Simulation summary

Calculations on a vacancy of C next to a vacancy of C in 4H-SiC [P63mc] (in its lowest form at each charge) with r2SCAN meta-GGA (remark: not checked against measurements) yield a minimum eigenvalue of the elastic dipole tensor P(q = +2), electron chemical potential at the VBM (positive for a defect that expands the host) of -15.8 eV, an intermediate principal value of the force dipole tensor (elastic dipole, positive for dilation of the crystal) in the +2 charge state, EF at the valence band top of -4.9 eV and a largest elastic dipole eigenvalue at charge +2, Fermi energy at the valence-band maximum (positive if the lattice expands) of 14.3 eV.
Calculations on a C atom (bonded to 2 H, C and Al; one of 3 alike) of intact adsorbed AlEt3 on OH- and H-passivated Si(100)-2×1 (one of each per dimer, OH lining one side of the row and H the other) (coverage 0.85 per nm²) with PBEsol ΔSCF on r2SCAN+rVV10 geometries (remark: not checked against measurements) yield a C 1s core-level shift vs. C bonded to 2 H, C and Al in gas-phase Al(C2H5)3 of -2.28 eV.
With RPBE, we obtain for P substituting for Si at the (112)[1-10] symmetric tilt grain boundary in C11b WSi2 (one solute atom per 0.82 nm²) (remark: not checked against measurements; the solute relaxes over 1 Å off that site) an energy of the solute at its most stable segregation site minus that on a substitutional site in bulk WSi2 of -0.85 eV.
Calculations on an In atom (with a share of the trapped electrons; neighbours O at 2.10, 2.10, 2.37 and 2.57 Å; nearest metal In at 2.84 Å; 3.3 Å from the defect) at interstitial H (charge -1; as a hydroxyl; nearest metals Ga at 2.6 Å, Ga at 2.6 Å, In at 2.8 Å, Ga at 3.1 Å and Ga at 3.1 Å) in amorphous In-Ga mixed oxide with a molar In-to-Ga ratio of 1:5 with r2SCAN meta-GGA (remark: not checked against measurements; a learned potential made the glass; metals trap two of the electrons, and in HSE06 such forms are almost never as stable as charge +1; without the cell's charged background, about 0.2 eV higher per unit of positive charge; with the core hole its sign may differ) yield an initial-state indium 1s core-electron binding energy minus its mean value in the film without defects of 0.09 eV and an initial-state ΔBE(In 1s) vs. the same atom without the defect of 0.09 eV.
With HSE06 hybrid DFT, we obtain for Cu on In's site in bixbyite In2O3 [Ia-3] (charge 0, spin 1, on the In site with 6 O at a mean 2.18 Å, about S6 symmetry, nucleus: Cu with 6 O at 2.05 to 2.06 Å, part of the defect and with the most spin) (remark: transition-metal guests' couplings missed their lab check; much of the isotropic part may be the PAW potential's error; the orbital term is left out, and may be large) a smallest-magnitude principal value of the ⁶³Cu hyperfine tensor of -280 MHz, a principal value of A(⁶³Cu) with the second-largest magnitude of -280 MHz, a principal copper-63 hyperfine component of greatest magnitude of -342 MHz and an A_iso^core(⁶³Cu) of -161 MHz.
Calculations on In-doped monoclinic HfO2 (P21/c) with In on 12.5% of cation sites and charge-compensating vacancies on 3.12% of O sites (stress-free, one quasi-random Hf28In4O62 cell) with r2SCAN meta-GGA (remark: not checked against measurements) yield a minimum pseudocubic lattice parameter of 5.146 Å, an intermediate pseudocubic lattice parameter of 5.172 Å and a pseudocubic long-axis length of 5.315 Å.
Calculations on a 5-atom Mo cluster on bare monoclinic HfO2(-111) (unreacted with the surface) with DFT (PBEsol) (remark: the same calculation in r2SCAN+rVV10 missed its lab check) yield an energy of the heaped or upright form less the flat-lying form of -0.93 eV.
Calculations on NH3 adsorbed on clean tetragonal W2N(001) (β-Mo2N type) (coverage 0.68 per nm², intact) with r2SCAN+rVV10 (remark: the surface is metastable, as it has a lower form) yield a shortest adsorbate–surface N–W distance of 2.24 Å and a largest adsorption-induced change in N-H bond length of 0.005 Å.
Calculations on the 8-formula-unit SrHfO3 perovskite supercell with 1 Sc substituted for Hf and 1 F for O (lowest arrangement found, stress-free, space group P1) with DFT (PBEsol) (remark: not checked against measurements) yield a calculated VBM–CBM gap of 4.1 eV.
Calculations on the gas-phase ion-pair formation e⁻ + MoCp(CO)2(NO) → MoCp(CO)2⁺ + NO⁻ + e⁻ with ωB97M-V//ωB97X-D3(BJ) (remark: not checked against measurements; far from the other functionals; a ground state's spin is unsure) yield a thermodynamic threshold energy at 0 K of 9.76 eV.
With transition-state theory on CCSD(T)//PBE0-D3(BJ), we obtain for the gas-phase reaction GaCl2(NHiPr) → GaCl2(NH2) + propene (remark: not checked against measurements) a base-10 logarithm of the high-pressure limiting rate constant (in s⁻¹) at 200 °C of -20.9, a base-10 logarithm of the high-pressure limiting rate constant (in s⁻¹) at 300 °C of -14.9 and a base-10 logarithm of the high-pressure limiting rate constant (in s⁻¹) at 400 °C of -10.6.
With optB88-vdW//r2SCAN+rVV10, we obtain for the reaction MoOF4 → MoOF3* + F* (opening one of the surface's Si-O bonds) on amorphous SiO2 with 4.1 OH per nm² (1.45 nm² cell) (remark: not checked against measurements; one patch of a glass that a learned potential made; the slab has a lower form) a ΔE_rxn (separated reactants → adsorbed products) of -1.41 eV.
Calculations on gaseous RhCl2⁺ (quintet, cation of: rhodium dichloride) with ωB97X-D3(BJ) (remark: a ground state's spin is unsure) yield a center–ligand internuclear distance R(Rh–Cl) of 2.148 Å and a bond angle ∠(Cl–Rh–Cl) of 147 degrees.
Calculations on the aqueous cleavage of the Si-Si bond of SiF-Si under the dimer of a nine-atom cage cut from Si(100) and capped with H (a cluster model of silicon) by HF (3 further explicit waters, etchant at 1 mol/L, associative path) with LC-ωPBE-D3(BJ)/SMD//B3LYP-D4 (remark: this method missed its lab check; the change with temperature is unreliable) yield a log10 of the reaction rate per bond in 1/s from the Eyring equation at 80 °C with 1 M etchant of -3.4.
With r2SCAN on r2SCAN+rVV10 geometries, we obtain for a surface O atom (bonded to 2 Mo, and to B of the adsorbate; 0.6 Å above the adsorbate-free surface's top heavy atom) beside reacted BCl3 (split into BCl2 (on Mo and O) and Cl (on Mo)) on p(2×1)-O/Mo(110) (0.5 ML, threefold hollow) (coverage 0.89 per nm²) (remark: other products may be lower) a ground-state q_Bader(O) of -1.46 e and a net Bader charge of the core-ionized oxygen atom, core-hole charge included of -0.90 e.
Calculations on the Σ61 (954)[-111] symmetric tilt grain boundary in fcc Al with r2SCAN meta-GGA (remark: not checked against measurements) yield a Griffith work of fracture to the crystal's plain, relaxed surfaces of 1.53 J/m² and a single-crystal cleavage work parallel to the boundary planes of 2.15 J/m².